Simulation summary

Within r²SCAN+rVV10, one HF molecule in borophosphosilicate glass with a 3:2:14 molar ratio of boron to phosphorus to silicon (model composition Si28B6P4O75) (at the minimum-energy site of one simulation cell, centre 2.08 Å from the closest atom of the guest-free glass, closest contact H···O = 1.31 Å) (remark: not checked against measurements; the glass is a bond-switching model; for the intact gas, which may also react with the glass) is found to have an E_sol (vs. free gas, < 0 if bound) of -0.77 eV and a vibrational zero-point contribution to the solution energy E_sol of 0.06 eV.